layered LiO2Rh (R-3m, No. 166), magnesium substituting for lithium, 1 of 13 replaced | hybrid DFT (HSE06) (remark: doubtful: a hybrid seldom loses a moment, so this one has probably kept a false state from its start) | calculated largest energy gap near the Fermi level 3.147 eV | calculated E_LUMO − E_HOMO 0.000 eV | total magnetization of the cell 0.000 μ_B | largest local magnetic moment (spin contribution) 0.000 μ_B
Co3Pt3Ni (R3m), (11-20) surface, 5.3 Å film | MACE-MPA-0 (machine-learned potential) | surface energy 2.1 J/m²
Al4As7Ga4Sb (Cm, No. 8), germanium substituting for aluminum (site 4 of 4), 1 of 8 replaced | hybrid DFT (HSE06) | calculated E_LUMO − E_HOMO 0.000 eV
Hg3SSeTe (Imm2, No. 44), phosphorus substituting for sulfur, 1 of 5 replaced | hybrid DFT (HSE06) | calculated E_LUMO − E_HOMO 0.000 eV
CoPtNi2 (I4/mmm), (100) surface, 5.4 Å film | EAM (force field) | surface energy 2.3 J/m²
Mg3Rh2RuSn3(10-10) slab (P-62m, No. 189), 19.5-Å-thick slab | rMS-RPBEl | calculated electronic band gap 0.0 eV
calcium diantimonide (Fddd, No. 70), arsenic substituting for antimony (next to 4 Ca and 8 Sb), 1 of 16 replaced | hybrid DFT (HSE06) (remark: doubtful: the cells may differ in a second way, such as a distortion that only some of them made, so their differences needn't come from the stated change) | substitution energy -0.1 eV
IrTi4Zr(100) slab (C2/m, No. 12), 12.1-Å-thick slab | DFT (r2SCAN) | calculated electronic band gap 0.0 eV
Cs2PdTe2(100) slab (Immm, No. 71), 8.1-Å-thick slab | hybrid DFT (HSE06) | E_vac − E_CBM 2.1 eV
perovskite O3ScV(001) slab, 7.5-Å-thick slab | DFT (PBEsol) | calculated electronic band gap 0.0 eV
Al5W (P6322, No. 182), iridium substituting for aluminum (site 3 of 3), 1 of 30 replaced | DFT-LDA | electronic DOS in a window of about ±0.4 eV centered on the Fermi energy 0.289 states/eV per atom
PPt5Ti (P4/mmm, No. 123), neutral titanium self-interstitial, supercell of 28 atoms | hybrid DFT (HSE06) | electronic DOS in a window of about ±0.4 eV centered on the Fermi energy 0.599 states/eV per atom
Mg2TiIr5B2 (P4/mbm), Zr substituting for Ti, 1 in 4 | hybrid DFT (HSE06) (remark: doubtful) | electronic DOS in a window of about ±0.4 eV centered on the Fermi energy 0.170 states/eV per atom
CaNiGa6 (P4/mmm), Al substituting for Ga (9-fold site), 1 in 24 | DFT (PBEsol) | electronic DOS in a window of about ±0.4 eV centered on the Fermi energy 0.277 states/eV per atom
In5PAs2Sb2 (Imm2) | hybrid DFT (HSE06) | heat of formation -0.3 eV atom⁻¹
NaTl2CrCl6 (P-3m1), (10-10) surface, 11.9 Å film | hybrid DFT (HSE06) | largest local magnetic moment (spin contribution) 2.870 μ_B